First-principles data

## hexagonal ruthenium metal in P63/mmc, random distribution of Si on the Ru sublattice, 12.0 per 100 lattice sites
DFT-PBEsol results
rms displacement u_rms of atoms from their lattice sites: 0.08 Å
largest principal strain against the perfect crystal at equal volume (in any cell, uncertain by up to 2 points): 0.5 %

## cubic molybdenum in Im-3m, random distribution of P on the Mo sublattice, 6.0 per 100 lattice sites
DFT-PBEsol results
rms displacement u_rms of atoms from their lattice sites: 0.05 Å
largest principal strain against the perfect crystal at equal volume (in any cell, uncertain by up to 2 points): 0.3 %

## CoSi2 in Fm-3m, randomly placed interstitial O atoms, 12.1 per 100 lattice sites
DFT-PBEsol results
rms displacement u_rms of atoms from their lattice sites: 0.28 Å
largest principal strain against the perfect crystal at equal volume (in any cell, uncertain by up to 2 points): 1.3 %
mean number of silicon neighbours around an interstitial: 2
mean number of cobalt neighbours around an interstitial: 1.3

## trigonal ditantalum nitride in P-3m1, random distribution of W on the Ta sublattice, 12.1 per 100 lattice sites, or 18% of the Ta sites
DFT-PBEsol results
remark: a cell changed shape, which a film might not allow
rms displacement u_rms of atoms from their lattice sites: 0.15 Å
largest principal strain against the perfect crystal at equal volume (in any cell, uncertain by up to 2 points): 14.0 %

## hexagonal tantalum disilicide in P6222, site-exchange disorder, long-range order parameter 0.76, where 1 is ordered and 0 random
DFT-PBEsol results
rms displacement u_rms of atoms from their lattice sites: 0.23 Å
largest principal strain against the perfect crystal at equal volume (in any cell, uncertain by up to 2 points): 1.0 %

## hexagonal tungsten carbide in P-6m2, randomly distributed W vacancies, 5.9 per 100 lattice sites, or 12% of the W sites
DFT-PBEsol results
remark: some light atoms bonded to each other
rms displacement u_rms of atoms from their lattice sites: 0.10 Å
largest principal strain against the perfect crystal at equal volume (in any cell, uncertain by up to 2 points): 1.2 %

## cubic nickel disilicide in Fm-3m, site-exchange disorder, long-range order parameter 0.74, where 1 is ordered and 0 random
DFT-PBEsol results
rms displacement u_rms of atoms from their lattice sites: 0.19 Å
largest principal strain against the perfect crystal at equal volume (in any cell, uncertain by up to 2 points): 1.6 %

## rhombohedral calcium disilicide in R-3m, randomly distributed Si vacancies, 6.1 per 100 lattice sites, or 9% of the Si sites
DFT-PBEsol results
rms displacement u_rms of atoms from their lattice sites: 0.27 Å
largest principal strain against the perfect crystal at equal volume (in any cell, uncertain by up to 2 points): 2.1 %

## cubic tantalum monocarbide in Fm-3m, random distribution of Ti on the Ta sublattice, 12.0 per 100 lattice sites, or 24% of the Ta sites
DFT-PBEsol results
rms displacement u_rms of atoms from their lattice sites: 0.02 Å
largest principal strain against the perfect crystal at equal volume (in any cell, uncertain by up to 2 points): 0.1 %

## tetragonal zirconium trialuminide in I4/mmm, randomly distributed Al vacancies, D023 structure, 5.8 per 100 lattice sites, or 8% of the Al sites
DFT-PBEsol results
rms displacement u_rms of atoms from their lattice sites: 0.06 Å
largest principal strain against the perfect crystal at equal volume (in any cell, uncertain by up to 2 points): 0.9 %

## tetragonal copper dialuminide in I4/mcm, randomly distributed Cu vacancies, 6.2 per 100 lattice sites, or 19% of the Cu sites
DFT-PBEsol results
rms displacement u_rms of atoms from their lattice sites: 0.07 Å
largest principal strain against the perfect crystal at equal volume (in any cell, uncertain by up to 2 points): 1.4 %

## Os2Al3 in I4/mmm, antisite disorder, long-range order parameter 0.00, where 1 is ordered and 0 random, begun with parallel moments
DFT-PBEsol results
remark: the lattice partly rebuilt itself on relaxing; a cell changed shape, which a film might not allow
rms displacement u_rms of atoms from their lattice sites: 0.49 Å
largest principal strain against the perfect crystal at equal volume (in any cell, uncertain by up to 2 points): 8.3 %